Calculations on ordered Sn0.5Si0.5O2 (P21/c, No. 14) with TPSS yield a V/N of 9.9 Å3/atom.
With PET-OMAD-S+D3(BJ) (machine-learned potential), we obtain for Li6SbBi (R-3m, No. 166) a stiffness matrix element C44 of 23.18 GPa, a Poisson's ratio from the Hill-averaged bulk and shear moduli of 0.206, a longitudinal acoustic velocity (polycrystalline average) of 3.870 km s⁻¹, a speed of sound (shear waves, polycrystal) of 2.354 km s⁻¹ and a ΘD (elastic) of 305.9 K.
Calculations on In4Cu7Ni (P-3m1, No. 164) (under an applied pressure of 12 GPa) with PET-OMat-S (machine-learned potential) yield a V/N of 13.7 Å3/atom.
Calculations on ordered ZnSiS1.5Te1.5 (C2/m, No. 12) with rev-vdW-DF2 yield a crystal density of 5.045 g/cc, an average nearest-neighbor distance ⟨dNN⟩ of 2.446 angstrom, a cell parameter a of 18.80 angstrom, a lattice parameter b of 3.720 angstrom, a unit cell dimension c of 6.635 angstrom and a β (conventional cell) of 109.2 deg.
With DFT-PBEsol, we obtain for NiFe3N (Pm-3m, No. 221) a V/N of 10.2 Å3/atom.
With SevenNet-0 (machine-learned potential), we obtain for RuTiO4 (P-421m, No. 113) (ε = +1% along [001], all other strain components zero) a softest optical mode frequency at q = 0 (negative if unstable) of 92.82 cm-1.
Calculations on ordered Ge1.5Si1.5N4 (P-6, No. 174) with optB88-vdW yield a V/N of 11.6 Å3/atom.
Calculations on selenium monosulfide (P1, No. 1) (P1 site ordering, fraction of unlike pairs = 67%) with PBEsol+D3 yield a calculated band gap Eg of 0.60 eV.
Calculations on Al2NP (P3m1) with r2SCAN+D3(BJ) yield a ΔHf of -0.56 eV per atom.
With MACE-MPA-0 (machine-learned potential), we obtain for Hg3SiTe (Pmmm, No. 47) (remark: without LO-TO splitting) a maximum zone-center phonon frequency (no LO-TO splitting) of 214 cm-1.
With DFT-PBEsol, we obtain for Al2Ga2GeO8 (C2/m, No. 12) (+1% uniaxial strain parallel to [001]) a maximum first-shell bond length around gallium of 1.880 angstrom and an average lateral strain of -0.361 %.
With optB88-vdW, we obtain for MoNbS3Se (P3m1, No. 156) (under an applied pressure of 6 GPa) a V/N of 18.0 Å3/atom.